Simulation summary

orthorhombic Au2GeSe2Te in Imm2, No. 44
functional: DFT-PBEsol
heat of formation: 0.00 eV per atom

tetragonal ScPd2Au in P4/mmm, No. 123
functional: hybrid DFT (HSE06)
heat of formation: -0.98 eV per atom

cubic CaPdAu4 in F-43m, No. 216
functional: hybrid DFT (HSE06)
heat of formation: -0.44 eV per atom

LiTaOsGe in F-43m
functional: DFT-PBEsol
heat of formation: -0.36 eV per atom

orthorhombic Mg2In in Pmmn, No. 59
functional: AM05+SOC
remark: doubtful: it includes the strain energy of another functional's geometry
heat of formation: -0.09 eV per atom

trigonal TlMgInCl6 in P312, No. 149
functional: hybrid DFT (HSE06)
heat of formation: -1.49 eV per atom

tetragonal RbNaBe2P2 in P4mm, No. 99
functional: PET-MAD-S 1.6 (machine-learned potential)
heat of formation: -0.50 eV per atom

MgZn4Te4S in I-4
functional: hybrid DFT (HSE06)
heat of formation: -0.74 eV per atom